Calculated properties

InB2Sb3 [P-6m2]
functional: LAK
electronic DOS in a window of about ±0.4 eV centered on the Fermi energy: 0.312 states/eV per atom

KYBiTaO6 [No. 99]
functional: DFT-PBE
hole eff. mass (directional harmonic avg.): 1.570 m_e

Ge5Si3 [No. 156]
functional: PBEsol0
calculated minimum direct band gap: 1.613 eV

SnCdSSe [No. 160]
functional: DFT (LDA)
ΔE_f: -0.46 eV atom⁻¹